PbUCl<sub>6</sub> (P-31c)
functional: r2SCAN+U
6s-projected electron count per Pb site in the occupied bands: 2.0
Pb 6s-band center vs. VBM (occupied states): -6.62 eV
6p-projected electron count per Pb site in the occupied bands: 1.1
6d-projected electron count per U site in the occupied bands: 2.1
5f-projected electron count per U site in the occupied bands: 2.7
U 5f-band center vs. VBM (occupied states): -0.81 eV

Cs<sub>2</sub>Au<sub>2</sub>Tl (C2/c)
functional: r2SCAN meta-GGA
5p-projected electron count per Cs site in the occupied bands: 5.9
occupied Cs 5p band center relative to the Fermi level: -10.26 eV
5d-projected electron count per Au site in the occupied bands: 9.8
occupied Au 5d band center relative to the Fermi level: -4.09 eV
6s-projected electron count per Tl site in the occupied bands: 1.8
occupied Tl 6s band center relative to the Fermi level: -6.43 eV

A-site-ordered perovskite NaCu<sub>3</sub>Ru<sub>4</sub>O<sub>12</sub>
functional: r2SCAN+U
3d-projected electron count per Cu site in the occupied bands: 9.2
occupied Cu 3d band center relative to the Fermi level: -4.59 eV
4d-projected electron count per Ru site in the occupied bands: 5.9
occupied Ru 4d band center relative to the Fermi level: -4.08 eV
2p-projected electron count per O site in the occupied bands: 4.9
occupied O 2p band center relative to the Fermi level: -4.83 eV

Ag<sub>4</sub>Au<sub>2</sub>In<sub>3</sub> (P-1)
functional: r2SCAN meta-GGA
5p-projected electron count per In site in the occupied bands: 2.4
occupied In 5p band center relative to the Fermi level: -3.74 eV

Y<sub>5</sub>BiP<sub>4</sub> (R-3m)
functional: r2SCAN meta-GGA
4d-projected electron count per Y site in the occupied bands: 1.9
6s-projected electron count per Bi site in the occupied bands: 1.6
occupied Bi 6s band center relative to the Fermi level: -10.63 eV
6p-projected electron count per Bi site in the occupied bands: 3.7
occupied Bi 6p band center relative to the Fermi level: -2.04 eV
3p-projected electron count per P site in the occupied bands: 4.0

K<sub>3</sub>Ce(PO<sub>4</sub>)<sub>2</sub> (P2<sub>1</sub>/m)
functional: r2SCAN+U
3p-projected electron count per K site in the occupied bands: 6.0
K 3p-band center vs. VBM (occupied states): -13.72 eV
5d-projected electron count per Ce site in the occupied bands: 1.1
Ce 5d-band center vs. VBM (occupied states): -5.49 eV
4f-projected electron count per Ce site in the occupied bands: 1.2
Ce 4f-band center vs. VBM (occupied states): -0.26 eV

MnFe2Ge2 (Pmma)
functional: r2SCAN meta-GGA
3d-projected electron count per Mn site in the occupied bands: 5.7
occupied Mn 3d band center relative to the Fermi level: -2.69 eV
3d-projected electron count per Fe site in the occupied bands: 6.8
occupied Fe 3d band center relative to the Fermi level: -2.82 eV
4s-projected electron count per Ge site in the occupied bands: 1.5
occupied Ge 4s band center relative to the Fermi level: -9.29 eV

SrCoIrO<sub>6</sub> (P312)
functional: r2SCAN+U
3d-projected electron count per Co site in the occupied bands: 7.1
occupied Co 3d band center relative to the Fermi level: -2.74 eV
5d-projected electron count per Ir site in the occupied bands: 5.9
occupied Ir 5d band center relative to the Fermi level: -5.57 eV
2p-projected electron count per O site in the occupied bands: 4.9
occupied O 2p band center relative to the Fermi level: -3.47 eV

Sr<sub>3</sub>UZr<sub>2</sub>N<sub>6</sub> (C2/m)
functional: r2SCAN meta-GGA
2p-projected electron count per N site in the occupied bands: 4.2
occupied N 2p band center relative to the Fermi level: -3.62 eV

NbV<sub>2</sub>In (P4/mmm)
functional: r2SCAN meta-GGA
5p-projected electron count per In site in the occupied bands: 2.5
occupied In 5p band center relative to the Fermi level: -3.02 eV

SrCa<sub>7</sub>Mn<sub>6</sub>Ti<sub>2</sub>O<sub>23</sub> (P1)
functional: r2SCAN+U
3d-projected electron count per Mn site in the occupied bands: 4.8
occupied Mn 3d band center relative to the Fermi level: -4.73 eV
3d-projected electron count per Ti site in the occupied bands: 2.0
occupied Ti 3d band center relative to the Fermi level: -4.56 eV
2p-projected electron count per O site in the occupied bands: 5.1
occupied O 2p band center relative to the Fermi level: -3.49 eV

Ni<sub>2</sub>ZrGe (Cmcm)
functional: r2SCAN meta-GGA
4p-projected electron count per Ge site in the occupied bands: 3.2
occupied Ge 4p band center relative to the Fermi level: -3.88 eV

ScRuRhIn (F-43m)
functional: r2SCAN meta-GGA
5s-projected electron count per In site in the occupied bands: 1.1
occupied In 5s band center relative to the Fermi level: -6.16 eV
5p-projected electron count per In site in the occupied bands: 2.1
occupied In 5p band center relative to the Fermi level: -2.91 eV

ZrCoZn2 (Cmcm)
functional: r2SCAN meta-GGA
4d-projected electron count per Zr site in the occupied bands: 3.5
occupied Zr 4d band center relative to the Fermi level: -2.13 eV
3d-projected electron count per Co site in the occupied bands: 8.0
occupied Co 3d band center relative to the Fermi level: -1.73 eV
3d-projected electron count per Zn site in the occupied bands: 9.9
occupied Zn 3d band center relative to the Fermi level: -7.35 eV

huntite-type holmium aluminum borate
functional: r2SCAN meta-GGA
5d-projected electron count per Ho site in the occupied bands: 1.1
Ho 5d-band center vs. VBM (occupied states): -3.15 eV
3p-projected electron count per Al site in the occupied bands: 0.7
Al 3p-band center vs. VBM (occupied states): -4.46 eV
2p-projected electron count per B site in the occupied bands: 1.0
B 2p-band center vs. VBM (occupied states): -4.72 eV

SrIr<sub>2</sub>In<sub>9</sub> (P6/mmm)
functional: r2SCAN meta-GGA
5d-projected electron count per Ir site in the occupied bands: 8.1
occupied Ir 5d band center relative to the Fermi level: -3.19 eV
5s-projected electron count per In site in the occupied bands: 1.1
occupied In 5s band center relative to the Fermi level: -6.02 eV
5p-projected electron count per In site in the occupied bands: 2.1
occupied In 5p band center relative to the Fermi level: -3.67 eV

ZrNiAuIn (F-43m)
functional: r2SCAN meta-GGA
5s-projected electron count per In site in the occupied bands: 1.2
occupied In 5s band center relative to the Fermi level: -6.71 eV
5p-projected electron count per In site in the occupied bands: 2.6
occupied In 5p band center relative to the Fermi level: -3.43 eV

Ca10(CO3)(PO4)6 (P1)
functional: r2SCAN meta-GGA
2p-projected electron count per C site in the occupied bands: 1.4
C 2p-band center vs. VBM (occupied states): -5.95 eV
3p-projected electron count per P site in the occupied bands: 1.0
P 3p-band center vs. VBM (occupied states): -4.88 eV
2p-projected electron count per O site in the occupied bands: 5.1
O 2p-band center vs. VBM (occupied states): -2.58 eV

DyRh₂Ge₂ (No. 139)
functional: r2SCAN meta-GGA
5d-projected electron count per Dy site in the occupied bands: 2.0
occupied Dy 5d band center relative to the Fermi level: -2.93 eV
4d-projected electron count per Rh site in the occupied bands: 8.4
occupied Rh 4d band center relative to the Fermi level: -3.18 eV
4s-projected electron count per Ge site in the occupied bands: 1.3
occupied Ge 4s band center relative to the Fermi level: -9.76 eV

In<sub>5</sub>Sn (C2/m)
functional: r2SCAN meta-GGA
5s-projected electron count per In site in the occupied bands: 1.3
occupied In 5s band center relative to the Fermi level: -4.82 eV
5p-projected electron count per In site in the occupied bands: 1.8
occupied In 5p band center relative to the Fermi level: -3.37 eV
5s-projected electron count per Sn site in the occupied bands: 1.5
occupied Sn 5s band center relative to the Fermi level: -6.68 eV

Zr<sub>2</sub>Au<sub>3</sub>Al<sub>4</sub> (Cmce)
functional: r2SCAN meta-GGA
4d-projected electron count per Zr site in the occupied bands: 3.2
occupied Zr 4d band center relative to the Fermi level: -1.84 eV
5d-projected electron count per Au site in the occupied bands: 9.5
occupied Au 5d band center relative to the Fermi level: -5.91 eV
3p-projected electron count per Al site in the occupied bands: 2.4
occupied Al 3p band center relative to the Fermi level: -3.74 eV

Fe6NiGe (C2/m)
functional: r2SCAN meta-GGA
3d-projected electron count per Fe site in the occupied bands: 6.8
occupied Fe 3d band center relative to the Fermi level: -2.87 eV
3d-projected electron count per Ni site in the occupied bands: 8.7
occupied Ni 3d band center relative to the Fermi level: -3.22 eV
4s-projected electron count per Ge site in the occupied bands: 1.5
occupied Ge 4s band center relative to the Fermi level: -10.14 eV

NiPt12Cu3 (P4/mmm)
functional: r2SCAN meta-GGA
3d-projected electron count per Ni site in the occupied bands: 8.7
occupied Ni 3d band center relative to the Fermi level: -2.05 eV
5d-projected electron count per Pt site in the occupied bands: 9.0
occupied Pt 5d band center relative to the Fermi level: -3.49 eV
3d-projected electron count per Cu site in the occupied bands: 9.7
occupied Cu 3d band center relative to the Fermi level: -2.31 eV

Ba<sub>2</sub>PrSbO<sub>6</sub> (Fm-3m)
functional: r2SCAN meta-GGA
5p-projected electron count per Sb site in the occupied bands: 1.1
Sb 5p-band center vs. VBM (occupied states): -3.80 eV
2p-projected electron count per O site in the occupied bands: 5.1
O 2p-band center vs. VBM (occupied states): -1.55 eV